r²SCAN run on Eu3Ni6Si2 in Im-3m finished: C11 = 145 GPa, C12 = 73.3 GPa, C44 = 68.7 GPa
r²SCAN run on Y3FeGa3Sn2 in P-62m finished: C11 = 108 GPa, C12 = 51.9 GPa, C13 = 48.7 GPa, C33 = 151 GPa, C44 = 64.7 GPa
r²SCAN run on Mo3Se4 in R-3 finished: C15 = -7.7 GPa
r2SCAN+U run on BaFe2(PO4)2 in P1 finished: C45 = -1.7 GPa, C46 = 7.3 GPa, C56 = -4.5 GPa
r²SCAN run on SrAu3Al3 in Pmmn finished: C11 = 159 GPa, C12 = 86.2 GPa, C13 = 71.5 GPa, C22 = 118 GPa, C23 = 54.9 GPa, C33 = 161 GPa
r²SCAN run on Ti5NbRu4 in P4/mmm finished: C11 = 398 GPa, C12 = 116 GPa, C13 = 120 GPa, C33 = 319 GPa, C44 = 88.2 GPa, C66 = 73.0 GPa
r2SCAN+rVV10 run on Pr(NH2SO3)3·2H2O in P-1 finished: C45 = -2.5 GPa, C46 = 0.7 GPa, C56 = -5.0 GPa
r2SCAN+U run on Ba2Ni7F18 in P-1 finished: C45 = 1.9 GPa, C46 = 0.4 GPa, C56 = 3.2 GPa